{"compound": "silver aluminum oxide", "space_group": "P6_3/mmc", "system": "neutral H in an interstitial position (H_i), relative to the pure elements, supercell of 32 atoms", "method": "PW91", "remark": "doubtful: it includes the strain energy of another functional's geometry", "formation energy [eV]": 1.52}
{"compound": "GaAl5N6", "space_group": "Cm", "system": "neutral Ga-on-Al antisite (site 2 of 5), 36-atom cell", "method": "DFT (LDA)", "average displacement of first-nearest-neighbor atoms away from the defect site [Å]": 0.043, "greatest distance moved by any host atom [Å]": 0.051}
{"compound": "nickel hydride", "system": "(001)-oriented slab, thickness ≈ 11 Å, Co substituted for the outermost Ni", "method": "DFT-PBEsol", "thickness between the outermost atoms [Å]": 9.752, "nearest-neighbour distance from a substitution site to the rest of the slab [Å]": 1.765}
{"compound": "Na2CuInP2", "system": "(001) film, about 7 Å thick", "method": "DFT (LDA)", "ionisation energy [eV]": 2.55}
{"compound": "GaAl2PAs2", "space_group": "Cm", "system": "Se substituting for P, 1 in 6", "method": "DFT-PBEsol", "remark": "doubtful", "substitution energy E_sub [eV]": 0.55}
{"compound": "ordered Hf0.5Zr0.5C(11-20) slab", "space_group": "R-3m", "system": "9.9 Å thick layer", "method": "DFT (LDA)", "remark": "doubtful: it includes the strain energy of another functional's geometry", "surface energy per unit area [J/m^2]": 3.90}
{"compound": "AuCd(11-20) slab", "space_group": "R-3m", "system": "10.5 Å thick layer", "method": "DFT (LDA)", "remark": "doubtful: it includes the strain energy of another functional's geometry", "surface energy per unit area [J/m^2]": 1.07}
{"compound": "NiZnInBi", "space_group": "P3m1", "method": "MACE-MPA-0 (machine-learned potential)", "remark": "without LO-TO splitting", "maximum zone-center phonon frequency (no LO-TO splitting) [1/cm]": 186}
{"compound": "HfZr3TiN5", "space_group": "R3m", "system": "Mo substitutional on Hf (MoHf), 1 out of 4", "method": "DFT-r2SCAN", "DOS near EF (about ±0.4 eV) [states/eV per atom]": 0.332}
{"compound": "Si2CGe(11-20) slab", "space_group": "P3m1", "system": "8.7 Å thick layer", "method": "PBEsol+D3(BJ)", "remark": "doubtful: it includes the strain energy of another functional's geometry", "surface energy per unit area [J/m^2]": 0.70}
{"compound": "TaNbW2Se8", "space_group": "P-6m2", "system": "neutral Ta self-interstitial (Ta_i), relative to the pure elements, supercell of 36 atoms", "method": "PBE+D3(BJ)", "formation energy [eV]": 1.19}
{"compound": "Ni3Au2Cd3", "space_group": "Pmmm", "system": "neutral Cd vacancy (VCd) (next to 4 Au, 4 Cd and 4 Ni), relative to the pure elements, supercell of 32 atoms", "method": "MACE-MPA-0 (machine-learned potential)", "formation energy [eV]": 0.57}
{"compound": "hexagonal zinc(II) selenide", "system": "Cu substitutional on Zn (CuZn), 5.56% Cu doping, +2% biaxial strain in the (0001) plane", "method": "DFT-HSE06", "calculated maximum bandgap in the neighbourhood of the Fermi energy [eV]": 1.743, "calculated gap between the highest occupied and lowest unoccupied levels [eV]": 0.370, "net spin magnetization integrated over the cell [μ_B]": 1, "largest single-site spin moment (m_max) [μ_B]": 0.310, "measured": "undoped ZnSe (wurtzite, P63mc): band gap 2.8 eV (300 K, direct)"}
{"compound": "bismuth disulfide(001) slab", "space_group": "C2/m", "system": "4.4 Å thick layer", "method": "DFT (LDA)", "electron affinity [eV]": 4.21}
{"compound": "HfTiGe2Si2", "space_group": "F222", "method": "DFT-r2SCAN", "cell volume per atom [Å³ per atom]": 15.9}
{"compound": "GeSi5N8", "space_group": "Pm", "system": "neutral Si vacancy (site 4 of 5), 28-atom cell", "method": "DFT-PBE", "remark": "doubtful", "largest single-site spin moment (m_max) [μ_B]": 0.335}
{"compound": "mercuric selenide", "space_group": "P3_221", "method": "SCAN", "remark": "doubtful: it includes the strain energy of another functional's geometry", "heat of formation [eV atom⁻¹]": -0.19, "measured": "HgSe (sphalerite, F-43m): formation enthalpy -58.6 kJ/mol"}
{"compound": "molybdenum disilicide", "system": "(100)-oriented slab, approximately 8 Å thick", "method": "DFT-PBEsol", "lattice constant a [Å]": 3.192, "lattice constant b [Å]": 7.824, "mean nearest-neighbor separation [Å]": 2.545, "thickness between the outermost atoms [Å]": 6.247}
{"compound": "alpha-zirconium(11-20) slab", "space_group": "P6_3/mmc", "system": "11.1 Å thick layer", "method": "DFT-PBEsol", "WF [eV]": 3.17, "measured": "Zr (P63/mmc): work function 3.93 eV (photoelectric)"}
{"compound": "PtAgCuZn", "space_group": "Pmm2", "method": "PET-MAD-S 1.6 (machine-learned potential)", "remark": "without LO-TO splitting", "maximum zone-center phonon frequency (no LO-TO splitting) [1/cm]": 199}
{"compound": "AgTaS3", "space_group": "Pnma", "method": "DFT-PBEsol", "lattice constant a [Å]": 10.04, "lattice constant b [Å]": 3.501, "c [Å]": 12.26, "calculated density [g/cc]": 5.935, "mean nearest-neighbor separation [Å]": 2.369, "shortest nearest-neighbor distance [Å]": 2.281, "measured": "AgTaS3 (phase not stated): density 6.82 g/cm³ (orthorhombic, layered)"}
{"compound": "ordered Sn0.125Ge0.625Si0.25", "space_group": "P3m1", "system": "neutral Ge vacancy (VGe) (site 2 of 5), supercell of 32 atoms", "method": "DFT-r2SCAN", "DOS near EF (about ±0.4 eV) [states/eV per atom]": 0.050}
{"compound": "FeNiSi2(010) slab", "space_group": "Pmn2_1", "system": "15.9 Å thick layer", "method": "DFT-PBEsol", "remark": "doubtful", "calculated electronic band gap [eV]": 0.00}
{"compound": "CaGaGeH(11-20) slab", "space_group": "P3m1", "system": "4.2 Å thick layer", "method": "DFT-r2SCAN", "electron affinity [eV]": 3.44}